* Mn3WO6 (R3): r2SCAN+U (remark: without LO-TO splitting) highest-frequency Γ mode without LO–TO splitting 769 cm-1
* CaSn(PO4)2 (C2/c): r²SCAN (remark: without LO-TO splitting) highest-frequency Γ mode without LO–TO splitting 1214 cm-1
* Rb6HgSe4 (P63mc, No. 186): r2SCAN+rVV10 (remark: without LO-TO splitting) highest-frequency Γ mode without LO–TO splitting 153 cm-1
* Zn4B6O12Te (I-43m): r²SCAN (remark: without LO-TO splitting) highest-frequency Γ mode without LO–TO splitting 1068 cm-1
* HfGe2F8 (C2/m, No. 12): r2SCAN+rVV10 (remark: without LO-TO splitting) highest-frequency Γ mode without LO–TO splitting 600 cm-1
* Y2Zn17 (R-3m, No. 166): r²SCAN (remark: without LO-TO splitting) highest-frequency Γ mode without LO–TO splitting 258 cm-1
* CdZnO2 (Cmc21, No. 36): r²SCAN (remark: without LO-TO splitting) highest-frequency Γ mode without LO–TO splitting 543 cm-1
* BiMnIrO6 (P42nm, No. 102): r2SCAN+U (remark: without LO-TO splitting) highest-frequency Γ mode without LO–TO splitting 663 cm-1
* CuAuIn2Se4 (I-42m, No. 121): r2SCAN+rVV10 (remark: has imaginary modes; without LO-TO splitting) highest-frequency Γ mode without LO–TO splitting 216 cm-1
* Cd2ZnO3 (Imm2, No. 44): r²SCAN (remark: without LO-TO splitting) highest-frequency Γ mode without LO–TO splitting 516 cm-1
* RuB2 (Pmmn, No. 59): r²SCAN (remark: without LO-TO splitting) highest-frequency Γ mode without LO–TO splitting 829 cm-1
* Cd2Sb2O7 (Fd-3m, No. 227): r²SCAN (remark: without LO-TO splitting) highest-frequency Γ mode without LO–TO splitting 831 cm-1